Calculated properties

- Cu2Ta4O11 (No. 20): r2SCAN+U total magnetic moment per atom 0.00 μ_B/atom
- Dy2PS (No. 166): r2SCAN meta-GGA (remark: 4f moments left out) total magnetic moment per atom 0.00 μ_B/atom
- Cu3HfTa3O11 (R-3c): r2SCAN+U total magnetic moment per atom 0.00 μ_B/atom
- YAg3Se3 (No. 1): r2SCAN+rVV10 total magnetic moment per atom 0.00 μ_B/atom
- Ni3InGa2 (P212121): DFT (PBEsol) total magnetic moment per atom 0.00 μ_B/atom
- AgCuNiO4 (No. 10): r2SCAN meta-GGA (remark: the magnetic order is undecided) total magnetic moment per atom 0.01 μ_B/atom
- Li2PtGe3 (No. 194): r2SCAN meta-GGA total magnetic moment per atom 0.00 μ_B/atom
- Zr2Rh5PtB (No. 107): r2SCAN meta-GGA total magnetic moment per atom 0.00 μ_B/atom